Computed values

Calculations on BHF₂ on Mo(321) with rev-vdW-DF2 yield a vibrational zero-point energy change accompanying adsorption of -0.03 eV, a net atoms-in-molecules (AIM) charge of the adsorbate of -0.77 e, a ΔΦ upon adsorption (1 adsorbate per 1.11 nm²) of 0.17 eV and a harmonic ν_max of the adsorbate of 1538 cm⁻¹.